Calculated properties

## V_O with 2 added H near the a-ZrO₂/a-SiO₂ interface, 0.3 Å into the amorphous ZrO2 from interface 1
HSE results
remark: one site in one model; not checked against measurements
binding energy (positive if bound) relative to 2 separate atoms of interstitial H 4.0 Å into the amorphous SiO2 (Fermi level at the CBM of amorphous ZrO2): 1.44 eV